Simulation summary

We ran DD-PBE0 on HSE06 geometries on substitutional As on the O site in baddeleyite (ZrO2) (charge 0, spin 1/2, on the O site with 3 Zr at a mean 2.09 Å, about C1 symmetry, nucleus: As with 4 Zr at 2.49 to 2.83 Å and 3 O at 2.60 to 2.81 Å, part of the defect and with the most spin) (remark: this charge is never the stable one; the isotropic part lacks core polarization) and found that its isotropic ⁷⁵As hyperfine coupling a is 5.88 MHz and its axial ⁷⁵As hyperfine coupling b (A∥ = a + 2b) is 220 MHz.
When the gas-phase ion-pair formation e⁻ + La(SiH3)3 → La(SiH3)2⁺ (rearranged) + SiH3⁻ + e⁻ is calculated with r2SCAN-D4//ωB97X-D3(BJ) (remark: not checked against measurements), the thermochemical threshold energy at 0 K is 6.19 eV.
When an In atom (bonded to 4 O at 2.02 to 2.09 Å) in low-density a-InGaZnO4 (ρ = 4.75 g/cm³) (undefected host, quenched structure no. 8) is calculated with r2SCAN meta-GGA (remark: such values missed their lab check, which had only other elements; a learned potential made the glass), the quadrupole coupling C_Q of ¹¹⁵In is -218 MHz and the field-gradient asymmetry η is 0.65.
When the gas-phase ion-pair formation e⁻ + SnCl(OEt) → SnCl⁻ + OEt⁺ (rearranged) + e⁻ is calculated with B2GP-PLYP-D3(BJ)//ωB97X-D3(BJ) (remark: not checked against measurements), the thermochemical threshold energy at 0 K is 8.51 eV.
When gaseous CCl4 (name: carbon tetrachloride) is calculated with ωB97X-D3(BJ), the Hirshfeld charge on the C atom is 0.04 e and the Hirshfeld charge on each Cl atom is -0.01 e.
When the reaction Al(C2H5)2* + F* + Zn(C2H5)2(g) → Al(C2H5)3* + ZnF(C2H5)(g) at a top Al atom (originally bonded to 2 O and 2 F) on amorphous Al2O3 with 7.2 F/nm² (A = 1.11 nm² per surface cell) is calculated with r2SCAN+rVV10 (remark: not checked against measurements; a state may be metastable; one patch of a glass that a learned potential made; the surface is metastable, as it has a lower form), the reaction energy of the ligand's uptake is 2.25 eV.
We ran PBEsol ΔSCF on r2SCAN+rVV10 geometries on a W atom (in F5W; bonded to 5 F, and to O of the surface) of the adsorbed product of the step O-H* + WF6 → O-WF5* + HF on SiO2(101) (α-cristobalite, single SiOH: 4.9 nm⁻²) (at a coverage of 0.61/nm²) (remark: its lab check passed, but had no case like this; its calibration, in a metal, may not carry over; the product may have lower forms; less sure, as electrons probably drifted into a level that the hole pulls down; functionals disagree widely; less sure for a transition metal in a compound) and found that its core-level W 4f7/2 binding energy (from the vacuum level of the adsorbate-free surface, calibrated to one measured line) is 43.39 eV.
When oxygen interstitial defect in amorphous In-Ga-Zn oxide of metal composition In:Ga:Zn = 5:1:6 (at a site where it rests at charge 0 as a peroxide ion, with O bonded to Ga at 1.88 Å, In at 2.37 Å, and O bonded to Zn at 2.01 Å, Zn at 2.12 Å, In at 2.36 Å) is calculated with r2SCAN meta-GGA (remark: a learned potential made the glass; not checked against measurements, and a related check on crystals missed; a single hole may be bound too weakly; one site in one model; includes a lasting rearrangement of the glass), the transition level below conduction band (0/-1) is 1.02 eV, the transition level below conduction band (-1/-2) is 0.51 eV, the transition level above valence band (0/-1) is 0.09 eV and the transition level above valence band (-1/-2) is 0.60 eV.